amorphous Al2O3 with 7.2 OH/nm², MoO2Br2 adsorbed on a full inhibitor layer of (dimethylamino)trimethylsilane (bound by SiMe3(NMe2) + H* → SiC3H9* + C2H7N; 2.7 per nm²), less one molecule per cell,, lateral cell area: 1.11 nm² by ωB97M-V//r²SCAN+rVV10 (remark: not checked against measurements; one patch of a glass that a learned potential made; the slab has a lower form) => adsorption energy of the intact molecule, negative when bound -1.43 eV